Simulation summary

r²SCAN predicts that P on Se's site in zinc-blende ZnSe [F-43m] (charge -1) has a mean Bader charge on 4 Zn atoms at 2.3 Å from the defect centre of 0.73 e and a mean Bader charge on 11 Se atoms at 4.0 Å from the defect centre of -0.80 e.